{"compound": "Mn₂Ir₅Rh₅", "space_group": "#47", "system": "shear strain of +4.5% between the [010] and [100] directions", "method": "TM", "magnetization M [μB/atom]": 0.3}
{"compound": "ordered ZnSiP₁.₅Sb₀.₅", "space_group": "#5", "system": "in the unit cell of Zn₂Si₂As₃Sb", "method": "HSE06 hybrid DFT", "calculated direct gap Eg,dir [eV]": 1.605, "hole effective mass (harmonic mean over directions) [m₀]": 0.228}
{"compound": "Heusler MnPd₂Sb", "space_group": "#225", "method": "DFT (PBEsol)", "lowest zone-centre optic mode frequency (negative when imaginary) [cm-1]": 99.13}
{"compound": "WVS2Te2", "space_group": "P-6m2", "system": "spins ferromagnetic", "method": "DFT-LDA", "remark": "doubtful: it includes the strain energy of another functional's geometry", "E_f [eV/atom]": -0.5}
{"compound": "Sr₃Ga", "space_group": "#123", "method": "DFT (PBEsol)", "C33 [GPa]": 26.21, "C44 [GPa]": 13.03, "isotropic Poisson ratio (VRH)": 0.234, "longitudinal wave velocity of the polycrystalline aggregate [km/s]": 3.163, "aggregate shear-wave velocity VS [km/s]": 1.864, "θD from elastic constants [K]": 180.8}
{"compound": "orthorhombic MnCoSi", "space_group": "Pnma", "experiment": "ordered moment 3 μB (TiNiSi type, for Mn, approximate)", "method": "AM05+SOC", "density of electronic states g(E) within roughly 0.4 eV on either side of the Fermi level [states/eV per atom]": 0.741, "max. atomic spin moment ms [Bohr magnetons]": 2.718, "maximum magnitude of the site-projected orbital moment [Bohr magnetons]": 0.030}
{"compound": "HfTaSe₄", "space_group": "#164", "system": "+1% (0001) biaxial strain", "method": "HSE06+D3(BJ)", "calculated energy gap [eV]": 0.0}
{"compound": "Nb3W", "space_group": "Immm", "system": "on the lattice of V3W", "method": "DFT (PBEsol)", "density of electronic states g(E) within roughly 0.2 eV on either side of the Fermi level [states/eV per atom]": 0.669, "⟨vF⟩ [10⁵ m/s]": 7.394}